DFT results

Crystal; Symmetry; System; Method; Remark; Result
calcium oxide (CaO); Fm-3m; under [110] uniaxial tensile stress; HSE06 on r2SCAN geometries; "the same calculation in r2SCAN missed its lab check; in r2SCAN an instability sets in before the peak"; ideal tensile strength (estimated at r2SCAN's peak strain) 24.2 GPa
cobalt disilicide (CoSi2); Fm-3m; fluorite structure, uniaxial tension along [211], all other stress components relaxed; RPBE; "the same calculation in r2SCAN missed its lab check; in r2SCAN an instability sets in before the peak"; ideal tensile strength (first peak of the true stress) 26.4 GPa
Cu1 Zn1; Pm-3m; under [100] uniaxial tensile stress; DFT (PBEsol); "the same calculation in r2SCAN missed its lab check; so low a stress is rough, and there may be a later peak"; ideal tensile strength (first peak of the true stress) 0.56 GPa
niobium nitride (NbN); Fm-3m; uniaxial tension along [111] superimposed on a constant hydrostatic pressure of 4 GPa, other stress components relaxed, stress and strain relative to the hydrostatic state; RPBE; "not checked against measurements; in r2SCAN the structure is unstable, or nearly so, even before it's strained; another distortion may set in much earlier; earlier instabilities weren't tested"; "ideal tensile strength (first peak of the true stress) 94.6 GPa; engineering tensile strain at the peak stress 52.5 %"
beryllium selenide (BeSe); F-43m; under [110] uniaxial tensile stress; r2SCAN meta-GGA; this method missed its lab check; "ideal tensile strength (first peak of the true stress) 15.5 GPa; ratio of the ideal strength to the Young's modulus 0.109"
molybdenum (Mo); Im-3m; ordered substitutional alloy with Bi occupying 1/16 of the Mo sites, neutral Mo15Bi supercell, space group Pm-3m, uniaxial tension along [100], transverse stresses relaxed; r2SCAN meta-GGA; "not checked against measurements; earlier instabilities weren't tested"; "ideal tensile strength (first peak of the true stress) 22.2 GPa; engineering tensile strain at the peak stress 13.5 %; change in the ideal tensile strength from the pure host's -29.6 %"
pentatungsten trisilicide (W5Si3); I4/mcm; W5Si3 structure, under uniaxial tensile stress along [110]; r2SCAN meta-GGA; "this method missed its lab check; in r2SCAN an instability sets in before the peak"; "ideal tensile strength (first peak of the true stress) 28.3 GPa; ratio of the ideal strength to the Young's modulus 0.067"
molybdenum disulfide (MoS2); P63/mmc; 2H structure, tensile strain applied along [10-10], other strain components free to relax; r2SCAN+rVV10; this method missed its lab check; "ideal tensile strength (first peak of the true stress) 26.0 GPa; ratio of the ideal strength to the Young's modulus 0.121"